Simulation summary

## wurtzite GaN with Y on 33.3% of the cation sites, (0001) film at +2% biaxial strain, one quasi-random Ga32Y16N48 cell, single domain
DFT (r2SCAN) results
remark: not checked against measurements
piezoelectric constant e33: 2.10 C/m²
piezoelectric constant e31: -0.52 C/m²
piezoelectric constant e15: -0.21 C/m²
piezoelectric modulus e31,f of a laterally clamped film: -1.62 C/m²

## clean RuAl(110) surface, surface Al atom (bonded to 6 Ru and 4 Al, and to Cl of the adsorbate; level with the adsorbate-free surface's top heavy atom) beside reacted BCl3 (split into BCl2 (on Ru) and Cl (on Al and Ru)), coverage 1.00 per nm²
RPBE ΔSCF on r2SCAN+rVV10 geometries results
remark: its lab check passed, but had no case like this; its calibration, in a metal, may not carry over; other products may be lower
Al 2p3/2 XPS peak position on a Fermi-referenced binding-energy scale calibrated with one measured line: 72.61 eV

## ZrO₂:La (Pca2₁, La on 12.5% of cation sites, 3.12% of O sites vacant for charge balance), dopants filling adjacent (010) cation planes in turn, stress-free, Zr28La4O62 cell, uniform polarization reversal with the polar and spacer layers swapping roles
r2SCAN+rVV10 results
remark: not checked against measurements
polarization reversal barrier: 38.9 meV per formula unit
end-point energy difference of the switching path (final minus initial) at fixed dopant arrangement: 31.1 meV per formula unit
spontaneous polarization P_s (half the switched charge along c): 37.9 μC/cm²

## hydroxylated α-Al₂O₃(0001) with a bridging OH density of 15.3 nm⁻², band of the bend of OH bonded to two Al and Hf (mixed with the symmetric Hf-O stretch of O bonded to two Al and Hf; the 2nd highest in wavenumber of 3 such; 2 modes per cell) at the reacting site after the step O-H* + O-HfCl3* → (O)2HfCl2* + HCl (earlier: HfCl4 binds at O-H and loses Cl as HCl), 1.4 nm² cell
rev-vdW-DF2 results
remark: not checked against measurements; the product may have lower forms
I_IR per cell (E ⊥ surface): 40 km/mol

## cubic diamond (C), substitutional Ru dopant, in its lowest form at each charge
DFT (r2SCAN) results
relaxation volume ΔV_rel of the -1 charge state, Fermi energy at the valence band edge: 13.1 Å3
relaxation volume in charge state -1 with the Fermi level at the conduction band minimum: 12.3 Å3
strain derivative of the defect formation energy, dE_f/dε, for biaxial tension in the (001) plane, q = -1, E_F at the VBM: -657 meV/%
dE_f/dε for uniaxial stress ∥ [110] (ε > 0 in tension, q = -1, E_F = E_VBM, min. over orientations): -348 meV/%
maximum strain derivative of the defect formation energy over orientations, uniaxial tension along [110], charge state -1, Fermi level at the VBM: -300 meV/%

## extra gallium atom in phosphosilicate glass with a 1:8 P-to-Si ratio, mean over cells' lowest sites
DFT (r2SCAN) results
remark: not checked against measurements; the glass is a bond-switching model
(3+/+) CTL above the VBM: 0.69 eV
(+/0) CTL above the VBM: 4.55 eV

## Cu₂Al₃ (space group No. 164), r2SCAN structure
DFT-PBEsol results
a-axis ρ₀λ figure of merit in the constant-mean-free-path approximation: 12.6 ×10⁻¹⁶ Ω m²
product of bulk resistivity and electron mean free path for current along c, with constant mean free path: 14.4 ×10⁻¹⁶ Ω m²
ρλ product (constant mean free path, from the direction-averaged conductivity): 13.2 ×10⁻¹⁶ Ω m²

## amorphous InGaZnO4, H atom (of a hydroxyl; nearest O at 0.983 and 1.71 Å; its O has Ga at 1.92 Å (which has 5 O), Zn at 1.98 Å (5 O)) at interstitial H (charge -1; as a hydroxyl; nearest metals Ga at 2.4 Å, Ga at 2.4 Å, Zn at 2.6 Å, Zn at 3.1 Å and Zn at 3.1 Å)
DFT (r2SCAN) results
remark: such values missed their lab check, which had only other elements; a learned potential made the glass; metals trap two of the electrons, and in HSE06 such forms are almost never as stable as charge +1; includes a lasting rearrangement of the glass
electric quadrupole coupling constant C_Q of the ²H nucleus: 0.229 MHz
quadrupolar asymmetry: 0.07